Task: estimate the PBEsol result for polar orthorhombic HfO2 (space group 29) with cation-site Ba at 3.12% and compensating O vacancies on 1.56% of the O sublattice ((111) epitaxial film, -3% biaxial strain, alloy modeled by one Hf31BaO63 SQS) (remark: not checked against measurements).
Answer: mean static dielectric constant at fixed strain 21.5, κ along the surface normal of the film (static, fixed strain) 23.7, mean optical dielectric constant 5.15, static dielectric tensor component ε_11 at fixed strain, with 1 along the long axis a 19.0, static dielectric constant along b at fixed strain 22.0 and static relative permittivity ε_r along the polar c-axis at constant strain 23.6

Task: estimate the r2SCAN result for an In atom (neighbours O at 2.07, 2.09, 2.10, 2.17 and 2.38 Å; nearest metal Ga at 3.17 Å; 2.52 Å from the defect) at an O vacancy (charge +1; the missing O was bonded to 2 In and 2 Zn; nearest metals Zn at 1.9 Å, Zn at 2.0 Å, In at 2.4 Å, In at 2.5 Å and Ga at 3.3 Å) in amorphous InGaZnO_x (In/Ga/Zn molar ratio 2/1/1) (remark: a learned potential made the glass; it may ionize in a larger cell; this form is never the stable one in HSE06).
Answer: s contribution to the local spin moment in the PAW sphere 0.007 electrons, on-site p spin magnetisation within the PAW radius -0.001 electrons and spin-up minus spin-down d occupation in the atom's PAW sphere 0.000 electrons